Task: estimate the r²SCAN result for the (112) face of Al1 Pd6 V1 (P4/mmm).
Answer: surface energy 1.62 J/m2

Q: What does GGA-PBEsol give for LiNbO3-type zinc tin trioxide?
A: The volume is 11.3 Å³/atom.

Task: estimate the r²SCAN result for C5 Rh3 Sr4 (C2/m).
Answer: volume 19.0 Å³/atom

Task: estimate the PBE0 result for Na2ZrF6 (sodium hexafluorozirconate(IV)) (P2_1/c) (remark: without LO-TO splitting).
Answer: highest zone-center phonon 580 cm-1